[r²SCAN] La3Pt4In4 (space group Immm): wavelength of the reflectance dip = 560 nm, R at the reflectance dip = 44 %